{"compound": "ordered CrGaSe0.5S2.5", "space_group": "No. 8", "method": "HSE06", "maximum local spin moment [μB]": 3.089}
{"compound": "AuK5O2Te", "space_group": "No. 123", "system": "Pb incorporated on the Au sublattice (Pb_Au), 1 of 4 replaced", "method": "r²SCAN", "a [angstrom]": 5.422, "c lattice constant [angstrom]": 9.219, "avg. dopant–NN distance (2 neighbors) [angstrom]": 2.146, "relative variation of the volume per atom [%]": 1.387}